DFT results

Calculations on a (110) slab of Pd$_{5}$Ni (#123) (d$_{slab}$ = 5.8 Å) with LDA yield a work function φ of 5.3 eV.
Calculations on the (101) surface of Mg4Pd5Cu (P4/mmm) (12.3 Å film) with HSE06 yield a work function φ of 3.6 eV.
Calculations on a (10$\bar{1}$0) slab of RhGe$_{4}$ (#152) (d$_{slab}$ = 8.9 Å) with HISS yield a work function φ of 4.6 eV.
With SCAN, we obtain for a (11$\bar{2}$0) slab of ScAgSn (#187) (d$_{slab}$ = 9.3 Å) a work function φ of 4.4 eV.
With HSE12, we obtain for the (110) surface of NbV2Mo (P4/mmm) (8.7 Å film) a work function φ of 4.7 eV.
With PBEsol, we obtain for a (101) slab of Ti$_{3}$Nb$_{2}$Ru$_{5}$ (#123) (d$_{slab}$ = 9.0 Å) a work function φ of 4.0 eV.
With HSE06, we obtain for a (001) slab of Ca$_{2}$Pd$_{2}$In$_{3}$ (#12) (d$_{slab}$ = 13.6 Å) a work function φ of 3.8 eV.
Calculations on a (100) slab of Mo$_{2}$RhNi (#139) (d$_{slab}$ = 5.6 Å) with LDA yield a work function φ of 4.7 eV.
Calculations on a (001) slab of LaPdSn$_{2}$ (#63) (d$_{slab}$ = 6.9 Å) with optB88-vdW yield a work function φ of 4.0 eV.
With r2SCAN+rVV10, we obtain for the (010) surface of MgZrNi2 (Amm2) (6.7 Å film) a work function φ of 3.7 eV.
With r2SCAN+SOC, we obtain for a (100) slab of Au$_{3}$In$_{4}$Sn$_{2}$ (#119) (d$_{slab}$ = 7.0 Å) (remark: doubtful: the cell's symmetry or starting geometry may have kept it from a lower structure) a work function φ of 4.3 eV.
With HISS+SOC, we obtain for the (110) surface of AuNiSb (F-43m) (4.2 Å film) a work function φ of 4.8 eV.
Calculations on the (100) surface of ZrCuSiP (P4/nmm) (3.6 Å film) with r2SCAN yield a work function φ of 4.7 eV.
With r2SCAN, we obtain for a (100) slab of Ni$_{3}$Si (#139) (d$_{slab}$ = 8.7 Å) a work function φ of 4.8 eV.
With HISS, we obtain for a (110) film of Sc$_{2}$NiGa (approximately 9 Å thick, indexed in the ordered unit cell, with Co on the outermost Ni sites) a work function φ of 3.7 eV.
Calculations on the (100) surface of ScAgGa (Immm) (8.9 Å film) with r2SCAN+D3(BJ)-ATM yield a work function φ of 4.3 eV.
With r2SCAN+SOC, we obtain for a (100) slab of Hf$_{2}$CN (#129) (d$_{slab}$ = 6.4 Å) a work function φ of 3.2 eV.
Calculations on a (110) slab of TiNi$_{4}$Al$_{5}$ (#123) (d$_{slab}$ = 6.0 Å) with HSE06 yield a work function φ of 4.6 eV.
Calculations on a (101) slab of Ti$_{3}$Rh$_{2}$Pd (#123) (d$_{slab}$ = 11.2 Å) with r2SCAN yield a work function φ of 4.0 eV.
Calculations on a (110) slab of HfFeRhAl (#216) (d$_{slab}$ = 10.8 Å) with LDA yield a work function φ of 4.4 eV.
With r2SCAN+D3(BJ), we obtain for a (11$\bar{2}$0) slab of LaY$_{4}$Se$_{5}$ (#166) (d$_{slab}$ = 4.0 Å) a work function φ of 2.9 eV.
With r2SCAN, we obtain for the (001) surface of W2Cr (Cmcm) (4.3 Å film) a work function φ of 4.6 eV.
With HSE06, we obtain for a (100) slab of HfNb$_{2}$Ga$_{2}$ (#127) (d$_{slab}$ = 10.5 Å) a work function φ of 3.9 eV.
Calculations on the (010) surface of SrPt2InSb (P21/m) (4.5 Å film) with HSE06 (remark: doubtful) yield a work function φ of 3.2 eV.